Simulation summary

With r2SCAN meta-GGA, we obtain for a (11-23) grain boundary in Ru with S in hole 3 a segregation energy per defect of -2.34 eV, a boundary energy of 0.51 J/m², an excess volume of 0.611 Å and a specific resistance of 0.7107 fΩ m². Calculations on the doubly S-substituted Mo Σ3(110) twist grain boundary (loose and tight sites) with PET-MAD (a learned potential, grain ang: 18, relaxed ang: 12) yield a segregation energy per defect of -1.33 eV and an excess volume of 1.08 Å. Calculations on the Σ17(410) Cu GB with S_Cu at the tight site with r²SCAN (relaxing) yield a segregation energy per defect of -0.98 eV, a boundary energy of 0.409 J/m², an excess volume of 0.820 Å and a specific resistance of 0.6424 fΩ m².